Calculated properties

AlCd2AuS4 in I-42m, no. 121; HSE06 hybrid DFT; electron band mass: 0.18 m0
ordered Hg0.4Zn0.6S0.8Se0.2 in R3m, no. 160; mBEEF (remark: doubtful: the gap is so narrow that the bands may be inverted); electron band mass: 0.10 m0
KLi2Sb in Amm2; DFT-LDA; electron band mass: 0.21 m0
TiGe3C4 in P3m1, no. 156; DFT-LDA; electron band mass: 0.66 m0
CaGeAs2O8 in C2/m, no. 12; r2SCAN+D3(BJ); electron band mass: 0.45 m0
NbAlPb2O6 in Fm-3m, no. 225; r2SCAN meta-GGA (remark: doubtful); electron band mass: 0.67 m0
ScNaSTe in Cc, no. 9; DFT (PBEsol) (remark: doubtful: it relaxed to a cell whose proportions differ from the given one's by over 8%); electron band mass: 0.71 m0
ordered Cd0.25Hg0.25Zn0.5Se in P3m1, no. 156; r2SCAN meta-GGA; electron band mass: 0.07 m0